Simulation summary

YCu4Ga in Cmmm, neutral Ga-on-Cu antisite (8-fold site), 36-atom cell; DFT (r2SCAN); density of states within about 0.4 eV of the Fermi level: 0.447 states/eV per atom